Relaxed structures from a DFT study of these cases:
- interstitial C in Al2La (Fd-3m)
- interstitial C next to a vacancy of La in Al2La (Fd-3m)
- interstitial C next to a vacancy of Al in Al2La (Fd-3m)

They can include metastable forms and reference structures, such as a clean host or a free molecule. Learned potentials proposed many of the starting structures, and made any amorphous part.

A periodic cell (Al128CLa64), relaxed in r2SCAN:
193
Lattice="0 -16.2707 0 -16.2707 0 0 0 0 -16.2707" pbc="T T T"
La -16.266 -16.266 -16.266
La -8.138 -8.138 -16.266
La -12.245 -12.245 -16.183
Al -11.148 -15.309 -15.309
Al -3.073 -15.258 -15.258
Al -9.171 -13.223 -15.256
Al -1.074 -13.206 -15.277
Al -7.115 -11.189 -15.252
Al -15.309 -11.148 -15.309
Al -13.223 -9.171 -15.256
Al -5.085 -9.151 -15.252
Al -11.189 -7.115 -15.252
Al -3.056 -7.12 -15.254
Al -9.151 -5.085 -15.252
Al -1.018 -5.087 -15.253
Al -15.258 -3.073 -15.258
Al -7.12 -3.056 -15.254
Al -13.206 -1.074 -15.277
Al -5.087 -1.018 -15.253
La -14.411 -14.411 -14.411
La -6.135 -14.233 -14.233
La -2.039 -10.171 -14.236
La -10.115 -10.115 -14.249
La -14.233 -6.135 -14.233
La -6.101 -6.101 -14.237
La -10.171 -2.039 -14.236
La -2.041 -2.041 -14.241
Al -9.171 -15.256 -13.223
Al -1.074 -15.277 -13.206
Al -11.081 -13.186 -13.186
Al -3.051 -13.217 -13.217
Al -5.084 -11.191 -13.215
Al -13.186 -11.081 -13.186
Al -15.256 -9.171 -13.223
Al -7.104 -9.143 -13.209
Al -9.143 -7.104 -13.209
Al -1.019 -7.125 -13.22
Al -11.191 -5.084 -13.215
Al -3.053 -5.088 -13.222
Al -13.217 -3.051 -13.217
Al -5.088 -3.053 -13.222
Al -15.277 -1.074 -13.206
Al -7.125 -1.019 -13.22
C -13.072 -13.072 -13.072
La -12.245 -16.183 -12.245
La -16.183 -12.245 -12.245
La -8.142 -12.185 -12.185
La -12.185 -8.142 -12.185
La -4.062 -8.134 -12.2
La -8.134 -4.062 -12.2
La -0.004 -4.085 -12.2
La -4.085 -0.004 -12.2
Al -7.115 -15.252 -11.189
Al -5.084 -13.215 -11.191
Al -3.026 -11.197 -11.197
Al -1.006 -9.173 -11.202
Al -9.125 -9.125 -11.155
Al -15.252 -7.115 -11.189
Al -7.111 -7.111 -11.176
Al -13.215 -5.084 -11.191
Al -5.082 -5.082 -11.185
Al -3.059 -3.059 -11.184
Al -11.197 -3.026 -11.197
Al -9.173 -1.006 -11.202
Al -1.034 -1.034 -11.177
Al -15.309 -15.309 -11.148
Al -13.186 -13.186 -11.081
Al -11.131 -11.131 -11.131
La -2.039 -14.236 -10.171
La -6.079 -10.166 -10.166
La -10.166 -6.079 -10.166
La -2.032 -6.106 -10.17
La -14.236 -2.039 -10.171
La -6.106 -2.032 -10.17
La -10.115 -14.249 -10.115
La -14.249 -10.115 -10.115
Al -13.223 -15.256 -9.171
Al -5.085 -15.252 -9.151
Al -15.256 -13.223 -9.171
Al -1.006 -11.202 -9.173
Al -3.042 -9.157 -9.157
Al -5.077 -7.113 -9.15
Al -15.252 -5.085 -9.151
Al -7.113 -5.077 -9.15
Al -1.021 -3.058 -9.152
Al -9.157 -3.042 -9.157
Al -11.202 -1.006 -9.173
Al -3.058 -1.021 -9.152
Al -7.104 -13.209 -9.143
Al -9.125 -11.155 -9.125
Al -11.155 -9.125 -9.125
Al -13.209 -7.104 -9.143
La -8.138 -16.266 -8.138
La -12.185 -12.185 -8.142
La -4.062 -12.2 -8.134
La -16.266 -8.138 -8.138
La -8.114 -8.114 -8.114
La -12.2 -4.062 -8.134
La -4.067 -4.067 -8.133
La -0.015 -0.015 -8.122
Al -11.189 -15.252 -7.115
Al -3.056 -15.254 -7.12
Al -9.143 -13.209 -7.104
Al -1.019 -13.22 -7.125
Al -15.252 -11.189 -7.115
Al -7.111 -11.176 -7.111
Al -5.077 -9.15 -7.113
Al -13.209 -9.143 -7.104
Al -11.176 -7.111 -7.111
Al -3.046 -7.119 -7.119
Al -9.15 -5.077 -7.113
Al -1.016 -5.089 -7.12
Al -15.254 -3.056 -7.12
Al -7.119 -3.046 -7.119
Al -13.22 -1.019 -7.125
Al -5.089 -1.016 -7.12
La -14.233 -14.233 -6.135
La -6.101 -14.237 -6.101
La -10.166 -10.166 -6.079
La -2.032 -10.17 -6.106
La -14.237 -6.101 -6.101
La -6.099 -6.099 -6.099
La -10.17 -2.032 -6.106
La -2.036 -2.036 -6.102
Al -9.151 -15.252 -5.085
Al -1.018 -15.253 -5.087
Al -11.191 -13.215 -5.084
Al -3.053 -13.222 -5.088
Al -13.215 -11.191 -5.084
Al -5.082 -11.185 -5.082
Al -15.252 -9.151 -5.085
Al -7.113 -9.15 -5.077
Al -9.15 -7.113 -5.077
Al -1.016 -7.12 -5.089
Al -11.185 -5.082 -5.082
Al -3.052 -5.086 -5.086
Al -13.222 -3.053 -5.088
Al -5.086 -3.052 -5.086
Al -15.253 -1.018 -5.087
Al -7.12 -1.016 -5.089
La -8.134 -12.2 -4.062
La -0.004 -12.2 -4.085
La -12.2 -8.134 -4.062
La -4.067 -8.133 -4.067
La -8.133 -4.067 -4.067
La -0.004 -4.07 -4.07
La -12.2 -0.004 -4.085
La -4.07 -0.004 -4.07
Al -15.258 -15.258 -3.073
Al -7.12 -15.254 -3.056
Al -13.217 -13.217 -3.051
Al -5.088 -13.222 -3.053
Al -3.059 -11.184 -3.059
Al -1.021 -9.152 -3.058
Al -15.254 -7.12 -3.056
Al -13.222 -5.088 -3.053
Al -5.086 -5.086 -3.052
Al -11.184 -3.059 -3.059
Al -3.054 -3.054 -3.054
Al -9.152 -1.021 -3.058
Al -1.019 -1.019 -3.054
Al -11.197 -11.197 -3.026
Al -9.157 -9.157 -3.042
Al -7.119 -7.119 -3.046
La -10.171 -14.236 -2.039
La -2.041 -14.241 -2.041
La -14.236 -10.171 -2.039
La -6.106 -10.17 -2.032
La -10.17 -6.106 -2.032
La -2.036 -6.102 -2.036
La -14.241 -2.041 -2.041
La -6.102 -2.036 -2.036
Al -13.206 -15.277 -1.074
Al -15.277 -13.206 -1.074
Al -5.087 -15.253 -1.018
Al -7.125 -13.22 -1.019
Al -9.173 -11.202 -1.006
Al -1.034 -11.177 -1.034
Al -11.202 -9.173 -1.006
Al -3.058 -9.152 -1.021
Al -13.22 -7.125 -1.019
Al -5.089 -7.12 -1.016
Al -15.253 -5.087 -1.018
Al -7.12 -5.089 -1.016
Al -9.152 -3.058 -1.021
Al -1.019 -3.054 -1.019
Al -11.177 -1.034 -1.034
Al -3.054 -1.019 -1.019
La -4.085 -12.2 -0.004
La -0.015 -8.122 -0.015
La -12.2 -4.085 -0.004
La -4.07 -4.07 -0.004
La -8.122 -0.015 -0.015

A periodic cell (Al128CLa63), relaxed in r2SCAN:
192
Lattice="0 -16.2707 0 -16.2707 0 0 0 0 -16.2707" pbc="T T T"
La -8.108 -16.269 -16.269
La -12.187 -12.187 -16.258
La -16.269 -8.108 -16.269
La -8.133 -8.133 -16.269
La -4.103 -4.103 -16.233
Al -9.156 -13.219 -15.253
Al -7.112 -11.177 -15.259
Al -13.219 -9.156 -15.253
Al -5.083 -9.154 -15.259
Al -11.177 -7.112 -15.259
Al -3.042 -7.109 -15.25
Al -9.154 -5.083 -15.259
Al -1.015 -5.021 -15.259
Al -7.109 -3.042 -15.25
Al -5.021 -1.015 -15.259
Al -11.191 -15.243 -15.243
Al -1.026 -13.154 -15.174
Al -15.243 -11.191 -15.243
Al -13.154 -1.026 -15.174
Al -3.2 -15.117 -15.117
Al -15.117 -3.2 -15.117
La -1.618 -1.618 -14.774
La -14.378 -14.378 -14.378
La -6.144 -14.205 -14.205
La -10.169 -10.169 -14.234
La -2.043 -10.136 -14.222
La -14.205 -6.144 -14.205
La -6.09 -6.09 -14.235
La -10.136 -2.043 -14.222
Al -9.156 -15.253 -13.219
Al -1.026 -15.174 -13.154
Al -11.209 -13.23 -13.23
Al -3.083 -13.174 -13.174
Al -13.23 -11.209 -13.23
Al -5.089 -11.174 -13.215
Al -15.253 -9.156 -13.219
Al -7.119 -9.15 -13.221
Al -9.15 -7.119 -13.221
Al -1.018 -7.097 -13.219
Al -11.174 -5.089 -13.215
Al -3.03 -5.048 -13.234
Al -13.174 -3.083 -13.174
Al -5.048 -3.03 -13.234
Al -15.174 -1.026 -13.154
Al -7.097 -1.018 -13.219
La -12.187 -16.258 -12.187
La -16.258 -12.187 -12.187
La -8.142 -12.203 -12.203
La -12.203 -8.142 -12.203
La -4.072 -8.133 -12.199
La -8.133 -4.072 -12.199
La -0.025 -4.031 -12.221
La -4.031 -0.025 -12.221
Al -7.112 -15.259 -11.177
Al -15.243 -15.243 -11.191
Al -13.23 -13.23 -11.209
Al -5.089 -13.215 -11.174
Al -11.192 -11.192 -11.192
Al -3.058 -11.171 -11.171
Al -9.152 -9.152 -11.187
Al -1.017 -9.138 -11.178
Al -15.259 -7.112 -11.177
Al -7.119 -7.119 -11.188
Al -13.215 -5.089 -11.174
Al -5.077 -5.077 -11.199
Al -11.171 -3.058 -11.171
Al -3.033 -3.033 -11.216
Al -9.138 -1.017 -11.178
Al -1.01 -1.01 -11.227
La -10.169 -14.234 -10.169
La -14.234 -10.169 -10.169
La -6.106 -10.167 -10.167
La -10.167 -6.106 -10.167
La -2.042 -6.087 -10.183
La -6.087 -2.042 -10.183
La -2.043 -14.222 -10.136
La -14.222 -2.043 -10.136
Al -13.219 -15.253 -9.156
Al -5.083 -15.259 -9.154
Al -15.253 -13.219 -9.156
Al -9.152 -11.187 -9.152
Al -11.187 -9.152 -9.152
Al -5.089 -7.123 -9.155
Al -15.259 -5.083 -9.154
Al -7.123 -5.089 -9.155
Al -1.019 -3.04 -9.167
Al -3.04 -1.019 -9.167
Al -7.119 -13.221 -9.15
Al -1.017 -11.178 -9.138
Al -3.05 -9.148 -9.148
Al -13.221 -7.119 -9.15
Al -9.148 -3.05 -9.148
Al -11.178 -1.017 -9.138
La -4.076 -4.076 -8.151
La -16.269 -16.269 -8.108
La -8.133 -16.269 -8.133
La -12.203 -12.203 -8.142
La -4.072 -12.199 -8.133
La -16.269 -8.133 -8.133
La -8.139 -8.139 -8.139
La -12.199 -4.072 -8.133
Al -11.177 -15.259 -7.112
Al -3.042 -15.25 -7.109
Al -9.15 -13.221 -7.119
Al -1.018 -13.219 -7.097
Al -15.259 -11.177 -7.112
Al -7.119 -11.188 -7.119
Al -5.089 -9.155 -7.123
Al -13.221 -9.15 -7.119
Al -11.188 -7.119 -7.119
Al -3.055 -7.128 -7.128
Al -9.155 -5.089 -7.123
Al -1.019 -5.092 -7.133
Al -7.128 -3.055 -7.128
Al -15.25 -3.042 -7.109
Al -13.219 -1.018 -7.097
Al -5.092 -1.019 -7.133
La -14.205 -14.205 -6.144
La -6.09 -14.235 -6.09
La -10.167 -10.167 -6.106
La -2.042 -10.183 -6.087
La -14.235 -6.09 -6.09
La -6.117 -6.117 -6.117
La -2.055 -2.055 -6.135
La -10.183 -2.042 -6.087
Al -9.154 -15.259 -5.083
Al -11.174 -13.215 -5.089
Al -13.215 -11.174 -5.089
Al -5.077 -11.199 -5.077
Al -15.259 -9.154 -5.083
Al -7.123 -9.155 -5.089
Al -9.155 -7.123 -5.089
Al -1.019 -7.133 -5.092
Al -11.199 -5.077 -5.077
Al -3.07 -5.112 -5.112
Al -5.112 -3.07 -5.112
Al -7.133 -1.019 -5.092
Al -1.015 -15.259 -5.021
Al -3.03 -13.234 -5.048
Al -13.234 -3.03 -5.048
Al -15.259 -1.015 -5.021
La -4.103 -16.233 -4.103
La -8.133 -12.199 -4.072
La -4.076 -8.151 -4.076
La -12.199 -8.133 -4.072
La -16.233 -4.103 -4.103
La -8.151 -4.076 -4.076
La -0.025 -12.221 -4.031
La -12.221 -0.025 -4.031
Al -15.117 -15.117 -3.2
Al -1.152 -1.152 -3.194
Al -13.174 -13.174 -3.083
Al -11.171 -11.171 -3.058
Al -9.148 -9.148 -3.05
Al -7.128 -7.128 -3.055
Al -5.112 -5.112 -3.07
Al -3.137 -3.137 -3.137
Al -7.109 -15.25 -3.042
Al -5.048 -13.234 -3.03
Al -3.033 -11.216 -3.033
Al -1.019 -9.167 -3.04
Al -15.25 -7.109 -3.042
Al -13.234 -5.048 -3.03
Al -11.216 -3.033 -3.033
Al -9.167 -1.019 -3.04
La -2.055 -6.135 -2.055
La -6.135 -2.055 -2.055
La -10.136 -14.222 -2.043
La -6.087 -10.183 -2.042
La -14.222 -10.136 -2.043
La -10.183 -6.087 -2.042
La -1.618 -14.774 -1.618
La -14.774 -1.618 -1.618
Al -1.152 -3.194 -1.152
Al -3.194 -1.152 -1.152
C -1.123 -1.123 -1.123
Al -5.021 -15.259 -1.015
Al -13.154 -15.174 -1.026
Al -15.174 -13.154 -1.026
Al -7.097 -13.219 -1.018
Al -9.138 -11.178 -1.017
Al -1.01 -11.227 -1.01
Al -3.04 -9.167 -1.019
Al -11.178 -9.138 -1.017
Al -13.219 -7.097 -1.018
Al -5.092 -7.133 -1.019
Al -7.133 -5.092 -1.019
Al -15.259 -5.021 -1.015
Al -9.167 -3.04 -1.019
Al -11.227 -1.01 -1.01
La -4.031 -12.221 -0.025
La -12.221 -4.031 -0.025

A periodic cell (Al127CLa64), relaxed in r2SCAN:
192
Lattice="0 -16.2707 0 -16.2707 0 0 0 0 -16.2707" pbc="T T T"
La -12.197 -12.212 -16.251
La -8.14 -8.139 -16.264
La -12.197 -4.079 -16.264
Al -11.173 -15.28 -15.28
Al -3.051 -15.253 -15.253
Al -9.128 -13.249 -15.271
Al -7.117 -11.192 -15.253
Al -5.09 -9.152 -15.255
Al -3.056 -7.116 -15.256
Al -1.017 -5.083 -15.255
Al -15.249 -3.057 -15.254
Al -7.116 -3.058 -15.253
Al -13.209 -1.036 -15.262
Al -5.082 -1.021 -15.256
Al -1.022 -13.21 -15.246
Al -15.262 -11.19 -15.235
Al -13.232 -9.167 -15.217
Al -11.2 -7.149 -15.212
Al -9.155 -5.1 -15.24
La -14.282 -14.304 -14.304
La -10.144 -10.2 -14.257
La -6.098 -14.237 -14.237
La -2.049 -10.175 -14.241
La -14.232 -6.112 -14.227
La -6.1 -6.1 -14.234
La -10.167 -2.054 -14.233
La -2.034 -2.033 -14.242
Al -11.199 -13.297 -13.297
Al -13.198 -11.253 -13.263
Al -15.31 -9.119 -13.256
Al -9.128 -15.271 -13.249
Al -1.022 -15.246 -13.21
Al -3.043 -13.216 -13.216
Al -5.095 -11.194 -13.221
Al -7.12 -9.15 -13.217
Al -9.164 -7.141 -13.204
Al -1.028 -7.11 -13.229
Al -11.198 -5.127 -13.203
Al -3.055 -5.078 -13.224
Al -13.212 -3.059 -13.211
Al -5.083 -3.052 -13.222
Al -15.257 -1.027 -13.217
Al -7.118 -1.02 -13.23
La -12.197 -16.251 -12.212
La -16.226 -12.181 -12.181
La -8.131 -12.193 -12.193
La -4.079 -8.129 -12.209
La -8.139 -4.071 -12.204
La 0 -4.058 -12.206
La -4.069 -0.004 -12.206
La -12.217 -8.329 -12.133
Al -13.198 -13.263 -11.253
C -12.947 -11.305 -11.305
Al -7.117 -15.253 -11.192
Al -15.262 -15.235 -11.19
Al -5.095 -13.221 -11.194
Al -3.055 -11.195 -11.195
Al -1.072 -9.136 -11.206
Al -15.261 -7.079 -11.207
Al -7.123 -7.125 -11.175
Al -13.21 -5.105 -11.195
Al -5.084 -5.078 -11.184
Al -11.192 -3.052 -11.192
Al -3.052 -3.048 -11.185
Al -9.147 -1.011 -11.188
Al -1.022 -1.015 -11.189
Al -9.119 -9.137 -11.121
La -10.144 -14.257 -10.2
La -2.049 -14.241 -10.175
La -6.105 -10.172 -10.172
La -10.171 -6.115 -10.173
La -2.035 -6.096 -10.169
La -14.232 -2.002 -10.175
La -6.102 -2.035 -10.17
La -14.391 -10.027 -10.027
Al -5.09 -15.255 -9.152
Al -13.232 -15.217 -9.167
Al -7.12 -13.217 -9.15
Al -3.063 -9.15 -9.15
Al -5.074 -7.112 -9.156
Al -15.249 -5.072 -9.151
Al -7.116 -5.071 -9.156
Al -1.015 -3.051 -9.155
Al -9.155 -3.045 -9.156
Al -11.182 -0.997 -9.158
Al -3.056 -1.017 -9.153
Al -15.31 -13.256 -9.119
Al -1.072 -11.206 -9.136
Al -9.119 -11.121 -9.137
Al -11.1 -9.084 -9.084
Al -13.203 -7.078 -9.13
La -12.217 -12.133 -8.329
La -8.14 -16.264 -8.139
La -4.079 -12.209 -8.129
La -16.255 -8.146 -8.146
La -8.075 -8.078 -8.078
La -4.065 -4.066 -8.131
La -12.199 -4.048 -8.137
La -0.014 -0.013 -8.127
Al -3.056 -15.256 -7.116
Al -11.2 -15.212 -7.149
Al -9.164 -13.204 -7.141
Al -1.028 -13.229 -7.11
Al -15.261 -11.207 -7.079
Al -7.123 -11.175 -7.125
Al -5.074 -9.156 -7.112
Al -13.203 -9.13 -7.078
Al -11.169 -7.1 -7.1
Al -3.043 -7.118 -7.118
Al -9.156 -5.066 -7.11
Al -1.014 -5.086 -7.119
Al -15.249 -3.048 -7.12
Al -7.118 -3.044 -7.119
Al -13.219 -1.001 -7.124
Al -5.087 -1.016 -7.119
La -14.232 -14.227 -6.112
La -6.1 -14.234 -6.1
La -10.171 -10.173 -6.115
La -2.035 -10.169 -6.096
La -14.24 -6.089 -6.089
La -6.099 -6.099 -6.099
La -10.171 -2.024 -6.104
La -2.032 -2.036 -6.101
Al -1.017 -15.255 -5.083
Al -9.155 -15.24 -5.1
Al -11.198 -13.203 -5.127
Al -3.055 -13.224 -5.078
Al -13.21 -11.195 -5.105
Al -5.084 -11.184 -5.078
Al -15.249 -9.151 -5.072
Al -7.116 -9.156 -5.071
Al -9.156 -7.11 -5.066
Al -1.014 -7.119 -5.086
Al -11.182 -5.076 -5.076
Al -3.05 -5.084 -5.084
Al -13.22 -3.044 -5.084
Al -5.086 -3.05 -5.085
Al -15.251 -1.013 -5.084
Al -7.119 -1.013 -5.089
La -12.197 -16.264 -4.079
La -8.139 -12.204 -4.071
La 0 -12.206 -4.058
La -4.065 -8.131 -4.066
La -8.132 -4.064 -4.064
La 0.001 -4.067 -4.067
La -4.066 -0.002 -4.068
La -12.199 -8.137 -4.048
Al -15.249 -15.254 -3.057
Al -7.116 -15.253 -3.058
Al -13.212 -13.211 -3.059
Al -5.083 -13.222 -3.052
Al -11.192 -11.192 -3.052
Al -1.015 -9.155 -3.051
Al -11.186 -3.052 -3.052
Al -3.049 -3.051 -3.051
Al -9.152 -1.018 -3.057
Al -1.013 -1.018 -3.05
Al -3.052 -11.185 -3.048
Al -9.155 -9.156 -3.045
Al -15.249 -7.12 -3.048
Al -7.118 -7.119 -3.044
Al -13.22 -5.084 -3.044
Al -5.086 -5.085 -3.05
La -10.167 -14.233 -2.054
La -2.034 -14.242 -2.033
La -14.232 -10.175 -2.002
La -6.102 -10.17 -2.035
La -10.171 -6.104 -2.024
La -2.032 -6.101 -2.036
La -14.236 -2.034 -2.034
La -6.101 -2.038 -2.038
Al -13.209 -15.262 -1.036
Al -5.082 -15.256 -1.021
Al -15.257 -13.217 -1.027
Al -7.118 -13.23 -1.02
Al -9.147 -11.188 -1.011
Al -1.022 -11.189 -1.015
Al -11.182 -9.158 -0.997
Al -3.056 -9.153 -1.017
Al -13.219 -7.124 -1.001
Al -5.087 -7.119 -1.016
Al -15.251 -5.084 -1.013
Al -7.119 -5.089 -1.013
Al -9.152 -3.057 -1.018
Al -1.013 -3.05 -1.018
Al -11.179 -1.024 -1.024
Al -3.047 -1.018 -1.018
La -4.069 -12.206 -0.004
La -0.014 -8.127 -0.013
La -4.066 -4.068 -0.002
La -16.268 0.001 0.001
La -8.117 -0.023 -0.023

A periodic cell (Al127CLa64), relaxed in r2SCAN:
192
Lattice="0 -16.2707 0 -16.2707 0 0 0 0 -16.2707" pbc="T T T"
La -4.083 -12.201 -16.267
La -12.201 -4.083 -16.267
La -4.069 -4.069 -16.263
La -8.143 -8.143 -16.246
Al -11.207 -15.266 -15.266
Al -3.068 -15.256 -15.256
Al -1.042 -13.222 -15.266
Al -15.266 -11.207 -15.266
Al -1.017 -5.095 -15.251
Al -15.256 -3.068 -15.256
Al -13.222 -1.042 -15.266
Al -5.095 -1.017 -15.251
Al -9.163 -13.233 -15.247
Al -7.153 -11.189 -15.221
Al -13.233 -9.163 -15.247
Al -5.099 -9.159 -15.239
Al -11.189 -7.153 -15.221
Al -3.054 -7.124 -15.245
Al -9.159 -5.099 -15.239
Al -7.124 -3.054 -15.245
La -14.306 -14.306 -14.306
La -6.126 -14.232 -14.232
La -10.21 -10.21 -14.184
La -2.045 -10.175 -14.234
La -14.232 -6.126 -14.232
La -6.11 -6.11 -14.221
La -10.175 -2.045 -14.234
La -2.043 -2.043 -14.24
Al -11.278 -13.288 -13.288
Al -13.288 -11.278 -13.288
Al -1.042 -15.266 -13.222
Al -9.163 -15.247 -13.233
Al -3.073 -13.218 -13.218
Al -5.121 -11.194 -13.207
Al -15.247 -9.163 -13.233
Al -7.144 -9.166 -13.185
Al -9.166 -7.144 -13.185
Al -1.008 -7.134 -13.219
Al -11.194 -5.121 -13.207
Al -3.052 -5.091 -13.215
Al -13.218 -3.073 -13.218
Al -5.091 -3.052 -13.215
Al -15.266 -1.042 -13.222
Al -7.134 -1.008 -13.219
La -4.083 -16.267 -12.201
La -0.01 -12.209 -12.209
La -4.071 -8.14 -12.193
La -16.267 -4.083 -12.201
La -8.14 -4.071 -12.193
La -12.209 -0.01 -12.209
La -8.296 -12.137 -12.137
La -12.137 -8.296 -12.137
Al -13.288 -13.288 -11.278
Al -15.266 -15.266 -11.207
Al -7.153 -15.221 -11.189
Al -5.121 -13.207 -11.194
Al -3.053 -11.187 -11.187
Al -0.993 -9.161 -11.181
Al -15.221 -7.153 -11.189
Al -7.097 -7.097 -11.153
Al -13.207 -5.121 -11.194
Al -5.076 -5.076 -11.176
Al -11.187 -3.053 -11.187
Al -3.053 -3.053 -11.184
Al -9.161 -0.993 -11.181
Al -1.027 -1.027 -11.192
Al -9.131 -9.131 -11.091
C -10.566 -10.566 -10.566
La -10.21 -14.184 -10.21
La -2.045 -14.234 -10.175
La -14.184 -10.21 -10.21
La -2.018 -6.107 -10.17
La -14.234 -2.045 -10.175
La -6.107 -2.018 -10.17
La -6.073 -10.148 -10.148
La -10.148 -6.073 -10.148
Al -13.233 -15.247 -9.163
Al -5.099 -15.239 -9.159
Al -15.247 -13.233 -9.163
Al -7.144 -13.185 -9.166
Al -0.993 -11.181 -9.161
Al -13.185 -7.144 -9.166
Al -15.239 -5.099 -9.159
Al -1.013 -3.055 -9.154
Al -11.181 -0.993 -9.161
Al -3.055 -1.013 -9.154
Al -9.131 -11.091 -9.131
Al -11.091 -9.131 -9.131
Al -3.028 -9.149 -9.149
Al -5.054 -7.1 -9.139
Al -7.1 -5.054 -9.139
Al -9.149 -3.028 -9.149
La -12.137 -12.137 -8.296
La -8.143 -16.246 -8.143
La -4.071 -12.193 -8.14
La -16.246 -8.143 -8.143
La -8.068 -8.068 -8.068
La -12.193 -4.071 -8.14
La -4.057 -4.057 -8.125
La -0.008 -0.008 -8.141
Al -11.189 -15.221 -7.153
Al -15.221 -11.189 -7.153
Al -3.054 -15.245 -7.124
Al -9.166 -13.185 -7.144
Al -1.008 -13.219 -7.134
Al -7.097 -11.153 -7.097
Al -13.185 -9.166 -7.144
Al -5.054 -9.139 -7.1
Al -11.153 -7.097 -7.097
Al -3.031 -7.113 -7.113
Al -9.139 -5.054 -7.1
Al -1.004 -5.086 -7.117
Al -15.245 -3.054 -7.124
Al -7.113 -3.031 -7.113
Al -13.219 -1.008 -7.134
Al -5.086 -1.004 -7.117
La -14.232 -14.232 -6.126
La -6.11 -14.221 -6.11
La -2.018 -10.17 -6.107
La -10.148 -10.148 -6.073
La -14.221 -6.11 -6.11
La -6.09 -6.09 -6.09
La -10.17 -2.018 -6.107
La -2.032 -2.032 -6.107
Al -1.017 -15.251 -5.095
Al -9.159 -15.239 -5.099
Al -11.194 -13.207 -5.121
Al -3.052 -13.215 -5.091
Al -13.207 -11.194 -5.121
Al -5.076 -11.176 -5.076
Al -15.239 -9.159 -5.099
Al -7.1 -9.139 -5.054
Al -9.139 -7.1 -5.054
Al -1.004 -7.117 -5.086
Al -11.176 -5.076 -5.076
Al -3.039 -5.081 -5.081
Al -13.215 -3.052 -5.091
Al -5.081 -3.039 -5.081
Al -15.251 -1.017 -5.095
Al -7.117 -1.004 -5.086
La -12.201 -16.267 -4.083
La -4.069 -16.263 -4.069
La -16.267 -12.201 -4.083
La -8.14 -12.193 -4.071
La -12.193 -8.14 -4.071
La -4.057 -8.125 -4.057
La -16.263 -4.069 -4.069
La -8.125 -4.057 -4.057
Al -15.256 -15.256 -3.068
Al -7.124 -15.245 -3.054
Al -13.218 -13.218 -3.073
Al -5.091 -13.215 -3.052
Al -11.187 -11.187 -3.053
Al -3.053 -11.184 -3.053
Al -1.013 -9.154 -3.055
Al -15.245 -7.124 -3.054
Al -13.215 -5.091 -3.052
Al -11.184 -3.053 -3.053
Al -9.154 -1.013 -3.055
Al -1.017 -1.017 -3.057
Al -9.149 -9.149 -3.028
Al -7.113 -7.113 -3.031
Al -5.081 -5.081 -3.039
Al -3.049 -3.049 -3.049
La -10.175 -14.234 -2.045
La -2.043 -14.24 -2.043
La -14.234 -10.175 -2.045
La -6.107 -10.17 -2.018
La -10.17 -6.107 -2.018
La -2.032 -6.107 -2.032
La -14.24 -2.043 -2.043
La -6.107 -2.032 -2.032
Al -13.222 -15.266 -1.042
Al -5.095 -15.251 -1.017
Al -15.266 -13.222 -1.042
Al -7.134 -13.219 -1.008
Al -9.161 -11.181 -0.993
Al -1.027 -11.192 -1.027
Al -11.181 -9.161 -0.993
Al -3.055 -9.154 -1.013
Al -13.219 -7.134 -1.008
Al -5.086 -7.117 -1.004
Al -15.251 -5.095 -1.017
Al -7.117 -5.086 -1.004
Al -9.154 -3.055 -1.013
Al -1.017 -3.057 -1.017
Al -11.192 -1.027 -1.027
Al -3.057 -1.017 -1.017
La -12.209 -12.209 -0.01
La -0.008 -8.141 -0.008
La -8.141 -0.008 -0.008
La -0.009 -0.009 -0.009
